According to r²SCAN+rVV10, orthorhombic barium diiodide has a magnetization M of 0.0 Bohr magnetons per atom.

According to B3LYP, TcRu2B5 (technetium ruthenium boride) in P-6m2 has a magnetization M of 0.0 Bohr magnetons per atom.

According to r²SCAN, the Ca-Hg-Pb compound CaHgPb2 in P4/mmm has a magnetization M of 0.0 Bohr magnetons per atom.

At the r²SCAN level, RbK2TbCl6 (rubidium potassium terbium chloride) in R3 (remark: 4f moments left out) shows a magnetization M of 0.0 Bohr magnetons per atom.

According to r²SCAN, LaPtB (lanthanum platinum boride) in P213 has a magnetization M of 0.0 Bohr magnetons per atom.

According to r²SCAN, hexagonal perovskite barium nickel trioxide has a magnetization M of 0.0 Bohr magnetons per atom.

According to r²SCAN+D4, MoTeSe in P-3m1 has a magnetization M of 0.0 Bohr magnetons per atom.

At the r²SCAN level, Ga3AsS3 in Pc shows a magnetization M of 0.0 Bohr magnetons per atom.

According to r²SCAN, K7Na3Cl10 (potassium sodium chloride) in R-3m has a magnetization M of 0.0 Bohr magnetons per atom.

According to DFT-LDA, Zr2NbAu in P42/mmc has a magnetization M of 0.0 Bohr magnetons per atom.

At the r²SCAN+rVV10 level, indium(II) sulfide (InS) in P4122 shows a magnetization M of 0.0 Bohr magnetons per atom.

According to r²SCAN, La2C2Cl in P3121 has a magnetization M of 0.0 Bohr magnetons per atom.

At the r²SCAN level, RaCd2As2 (radium cadmium arsenide) in I4/mmm shows a magnetization M of 0.0 Bohr magnetons per atom.

At the r²SCAN level, PaGe (protactinium germanide) in Fm-3m shows a magnetization M of 0.0 Bohr magnetons per atom.

According to r²SCAN+rVV10, Y8C3I10 in C2/m has a magnetization M of 0.0 Bohr magnetons per atom.

At the r²SCAN+rVV10 level, titanium(IV) oxychloride (TiOCl2) in Imm2 shows a magnetization M of 0.0 Bohr magnetons per atom.

At the r²SCAN level, hafnium molybdate (HfMo2O8) in I-4m2 shows a magnetization M of 0.0 Bohr magnetons per atom.

At the r²SCAN+rVV10 level, CsAsH2 in Amm2 shows a magnetization M of 0.0 Bohr magnetons per atom.

According to r²SCAN, the Ni-Zn compound Ni5Zn7 in Pmmm has a magnetization M of 0.0 Bohr magnetons per atom.

According to r²SCAN+rVV10, Rb2MgSnF6 (rubidium magnesium tin fluoride) in Fm-3m has a magnetization M of 0.0 Bohr magnetons per atom.

At the r²SCAN level, ReSbO6 in R-3 shows a magnetization M of 0.0 Bohr magnetons per atom.

According to r²SCAN+rVV10, vacancy-ordered double perovskite Rb2HfCl6 in Fm-3m has a magnetization M of 0.0 Bohr magnetons per atom.

At the HSE level, Na4Ag2Se3 in Imm2 shows a magnetization M of 0.0 Bohr magnetons per atom.

According to r²SCAN, Na5(CN2)2(N3) in I4/mmm has a magnetization M of 0.0 Bohr magnetons per atom.